First-principles data

Within MACE-MPA-0 (machine-learned potential), PrMgPO (space group R-3m) (remark: without LO-TO splitting) is found to have a highest Γ-point phonon frequency of 411 cm^-1.

MgPd6Ga (space group P4/mmm) was studied in HSE06 (remark: without LO-TO splitting), where its highest Γ-point phonon frequency equals 248 cm^-1.